First-principles data

Formula; Space group; System; Functional; Shortest Sn–Se separation, defect charge +2 [Å]; Displacement of Sn from the lattice site in charge state +2 [Å]
MgZn₃Se₄; P4̄3m; Sn substituting for Zn (SnZn), ordered alloy; DFT (r2SCAN); 2.55; 0.01